ilmenite-type manganese metastannate [R3̄]
functional: r²SCAN+U
size of the spin moment per manganese atom with spin-orbit interaction included: 4.21 Bohr magnetons